1. GaInSb2 (I-42d, No. 122), (110) surface, d_slab = 11.2 Å: DFT-PBEsol calculated E_g 0.51 eV; vs measured: bulk Ga0.5In0.5Sb (alloy, F-43m): band gap 0.43 eV
2. Ga4Ba (I4/mmm, No. 139), Pb_Ga (4-fold site), site fraction 1/20: HSEsol density of electronic states g(E) within roughly 0.4 eV on either side of the Fermi level 0.204 states/eV per atom
3. BaHg2 (Imma), (110) surface, 4.3 Å film: DFT-r2SCAN mean nearest-neighbour (NN) spacing 3.157 Å, z_max − z_min of the slab's atomic positions 3.453 Å, closest atom–atom distance 3.100 Å
4. Na3LiH4Se4 (P2): DFT (LDA) (remark: doubtful: it includes the strain energy of another functional's geometry) formation energy from the elements -0.61 eV atom⁻¹
5. Ag2CaGeF8 (Cmmm, No. 65): PET-MAD-S 1.6 (machine-learned potential) formation energy from the elements -2.53 eV atom⁻¹
6. Pb2FeC6N6 (P-3, No. 147), 2D form, number of layers: 2: LDA+U valence band maximum below the vacuum level 5.07 eV
7. Nb2NiS6 (C2/m, No. 12), neutral Ni_i, 27-atom simulation cell: r2SCAN+rVV10 largest displacement magnitude among host-lattice atoms 0.052 Å
8. silica (P2_12_12_1, No. 19), Te_Si (site 1 of 2), site fraction 1/8: GW (G₀W₀@r2SCAN) calculated maximum bandgap in the neighbourhood of the Fermi energy 6.719 eV, calculated gap between the highest occupied and lowest unoccupied levels 6.719 eV; vs measured: undoped SiO2 (amorphous, fused silica): band gap 8.9 eV
9. Sn2Pb3S5 (C2/m, No. 12), (100) surface, d_slab = 10.6 Å: r2SCAN+rVV10 valence band maximum below the vacuum level 5.06 eV
10. wurtzite CdS (P63mc), Lu substituting for Cd, 1 in 18: DFT-HSE06 (remark: doubtful) substitution energy E_sub -1.66 eV
11. ScTi2PtN (I4/mcm): r2SCAN+SOC density of electronic states g(E) within roughly 0.2 eV on either side of the Fermi level 0.360 states/eV per atom
12. Ni3Fe2 (C2/m, No. 12): r2SCAN+rVV10 atomic volume 11.0 Å³/atom
13. Cu4Pt3 (R3, No. 146): WC density of electronic states g(E) within roughly 0.4 eV on either side of the Fermi level 0.716 states/eV per atom
14. Zn3Cu2Au4 (C2/m, No. 12): DFT-r2SCAN formation energy from the elements -0.15 eV atom⁻¹
15. TiWO4 (I-4m2, No. 119), F_O (next to 2 Ti and 1 W), dopant: F, 12.5%: DFT-PBEsol density of electronic states g(E) within roughly 0.4 eV on either side of the Fermi level 0.193 states/eV per atom
16. Cu2Pd7Ni (Amm2, No. 38): DFT-HSE06 (remark: doubtful) atomic volume 14.2 Å³/atom
17. PbSrHfS4 (Cmmm): DFT-PBEsol (remark: doubtful) electron effective mass m* 0.23 m0
18. Mo3TiZr2N6 (P312, No. 149), O_N, site fraction 1/18: DFT (LDA) (remark: doubtful: it includes the strain energy of another functional's geometry) substitution energy E_sub -1.34 eV
19. GaPtHf (P-62c, No. 190): DFT (LDA) density of electronic states g(E) within roughly 0.4 eV on either side of the Fermi level 0.359 states/eV per atom
20. InPt9Ti2 (P4/mmm, No. 123), vanadium on the Ti site, site fraction 1/4: DFT-r2SCAN density of electronic states g(E) within roughly 0.4 eV on either side of the Fermi level 0.489 states/eV per atom, degree of spin polarisation around E_F 20.43 %, maximum local spin moment 1.363 μ_B
21. Nb3Ta4 (R-3m, No. 166), (0001) surface, d_slab = 6.6 Å: r2SCAN+SOC WF 3.81 eV
22. Cu4Hf3Si2 (P-62m, No. 189): DFT-HSE06 density of electronic states g(E) within roughly 0.4 eV on either side of the Fermi level 0.257 states/eV per atom
23. BaLa2Se3 (P-3m1): DFT-PBEsol density of electronic states g(E) within roughly 0.4 eV on either side of the Fermi level 0.465 states/eV per atom
24. AlZn2Pt5 (Pbam, No. 55), (100) surface, d_slab = 13.5 Å: DFT-HSE06 density of electronic states g(E) within roughly 0.2 eV on either side of the Fermi level 0.309 states/eV per atom